Calculated properties

Compound & Symmetry & Case & Functional & Remark & Result \\
\hline
Mn$_6$Mo$_5$Si$_8$ & Pnma & (100) surface & r²SCAN & - & workfunction 4.81 eV \\
clinopyroxene ZnCaGe$_2$O$_6$ & C2/c & - & r²SCAN & - & B$_0$ 108 GPa \\
MgSiAsP & I2$_1$2$_1$2$_1$ & interstitial Ag (Ag$_{\mathrm{i}}$) & the study of a defect (r²SCAN, against HSE06's band edges) & - & ΔE$_f$ of the defect at midgap under optimal growth conditions for its formation 1.54 eV; energy to form the interstitial from its elemental reservoir at a mid-gap Fermi level 1.54 eV \\
DyPtAs & P63/mmc & - & r²SCAN & - & heat of formation -1.39 eV per atom \\
TaHf$_4$ScGe$_4$ & P4/m & (100) surface & r²SCAN & - & workfunction 3.48 eV \\
příbramite (CuSbSe$_2$) & - & - & r²SCAN+D4 & - & density ρ 6.05 g/cc; energy relative to competing phases -9 meV atom⁻¹ \\
Fe$_4$K$_2$O$_7$ & P$\bar{3}$1m & - & r²SCAN+U & - & density ρ 4.26 g/cc; energy relative to competing phases -5 meV atom⁻¹ \\
HfBaS$_3$ & Pnma & - & G0W0 with spin-orbit coupling & - & calculated bandgap energy 2.31 eV \\
ZrHfN & P3m1 & neutral vacancy on the N sublattice (V$_{\mathrm{N}}$) & r²SCAN & - & change in total cell magnetization due to one vacancy 0.00 Bohr magnetons \\
Ir$_6$Sc$_{17}$YO$_{36}$ & P1 & - & r²SCANh & - & magnetic moment 0.00 Bohr magnetons per atom \\
Pb5Bi4 & C2/m & - & r²SCAN+rVV10 & - & magnetic moment 0.00 Bohr magnetons per atom \\
IrSm$_2$LiO$_6$ & P2$_1$/c & (10$\bar{2}$) surface & r²SCAN & - & γ$_{surf}$ 1.14 J/m2 \\
In2SbAs & P-4m2 & interstitial P & the study of a defect (r²SCAN+rVV10, against HSE06's band edges) & - & ΔE$_f$ of the defect at midgap under optimal growth conditions for its formation 2.44 eV; energy to form the interstitial from its elemental reservoir at a mid-gap Fermi level 2.14 eV \\
SiAs$_4$Se$_8$ & F$\bar{4}$3m & - & r²SCAN+rVV10 & - & density ρ 4.91 g/cc; energy relative to competing phases 49 meV atom⁻¹; cohesive energy per atom 3.15 eV per atom \\
Pd$_3$Se$_4$ & Fd$\bar{3}$m & compare: mixture & LDA & - & calculated Kohn–Sham gap in the local-density approximation (LDA) 0.00 eV \\
CaB$_4$ & P4/mbm & - & r²SCAN & - & B$_0$ 149 GPa \\
Ag$_3$La$_2$ & Cmcm & - & r²SCAN & the magnetic order is undecided & maximum magnetic moment on an individual atom 0.12 Bohr magnetons; magnetisation μ$_{0M}$ 0.02 T; absolute value of the spin polarization at E$_F$ 10 % \\
Ni7Pd & Fm-3m & - & r²SCAN & - & heat of formation 0.04 eV per atom \\
Ni$_4$CaO$_8$ & R$\bar{3}$m & (0001) surface & BEEF-vdW, on RPBE's structures & - & E$_{ads}$(H) from BEEF-vdW -0.88 eV \\
SnCd$_2$SiAs$_4$ & I$\bar{4}$ & Ta-on-Si substitution (Ta$_{\mathrm{Si}}$) & the study of a defect in HSE06 (with r²SCAN+rVV10's lattice and size correction) & - & deepest defect level from the nearest band edge (HSE06) 0.09 eV; tantalum donor binding energy below the conduction band edge with the HSE06 hybrid functional 0.09 eV \\
Zn$_3$Pd$_2$Sr & P6/mmm & (30$\bar{3}$1) surface & r²SCAN & - & workfunction 3.42 eV \\
CoBa$_3$O$_5$ & I4/mcm & - & HSE06 & - & calculated minimum vertical gap between the valence and conduction bands 2.06 eV \\
ZnCd$_2$Te$_3$ & Cc & - & G₀W₀@r²SCAN (with r²SCAN's spin-orbit coupling added) & - & calculated smallest direct gap from G0W0 with spin-orbit coupling 1.74 eV; lowest direct bandgap relative to the fundamental bandgap (one-shot GW with spin-orbit interaction) 0.00 eV \\
MgBa$_3$O & Pm$\bar{3}$m & (211) surface & r²SCAN+rVV10 & - & γ$_{surf}$ 0.49 J/m2 \\
GaNb$_4$C$_2$ & P6$_3$/mmc & (0001) surface, slab: large & RPBE & - & RPBE adsorption energy of O -2.295 eV \\
Zr$_5$Sb$_4$ & P6$_3$/mcm & - & r²SCAN & - & heat of formation -0.78 eV per atom \\
Zr$_3$SiO$_8$ & I$\bar{4}$2m & - & a learned potential, harmonic, on a structure that the potential relaxed and DFT didn't & - & lowest Γ-point optical phonon frequency from a machine-learned potential (negative if imaginary) 134 cm-1; maximum phonon frequency at Γ from a machine-learned interatomic potential (no NAC) 856 cm-1; minimum phonon frequency over cell-doubling q-points with a machine-learned interatomic potential (negative values denote imaginary frequencies) 41 cm-1; imaginary soft-mode frequency from an ML potential (most negative value, 0 if none) 0 cm-1; MLIP maximum phonon frequency 1000 cm-1; average vibrational frequency calculated with a machine-learned force field 434 cm-1 \\
Sr6La2Al5Ta3O24 & R-3m & - & r²SCAN & - & atomic volume 11.6 Å³/atom \\
InAsSe & Pnma & - & an optimally tuned hybrid (PBE-based) & - & short-range HFX fraction α$_{SR}$ (tuned) 23.6 %; Wannier function spread (tuning orbital) 4.67 Å² \\
TeSe$_3$O & P1 & N-on-Se substitution (N$_{\mathrm{Se}}$) & r²SCAN+rVV10, against HSE06's band edges & - & E$_A$ − E$_V$ 0.69 eV; ionization energy of the deepest defect level, measured from the nearer band edge 0.69 eV \\
In$_3$CdSr$_2$ & P3m1 & - & r²SCAN+rVV10 & - & average surface energy γ$_{avg}$ of the Wulff particle 0.77 J/m2; percentage area of the main crystallographic form in the equilibrium habit 45 %; flatness of the equilibrium crystal habit 1.254; elongation of the Wulff shape 1; Wadell sphericity of the Wulff polyhedron 0.93; energy of formation of a 5 nm nanocrystal -0.364 eV per atom \\
W$_2$Ti$_3$O$_{12}$ & Pbcn & interstitial Na (Na$_{\mathrm{i}}$) & the study of a defect (r²SCAN, against HSE06's band edges, with one trapped carrier's self-interaction removed) & - & ΔE$_f$ of the defect at midgap under optimal growth conditions for its formation -0.95 eV; energy to form the interstitial from its elemental reservoir at a mid-gap Fermi level -3.64 eV \\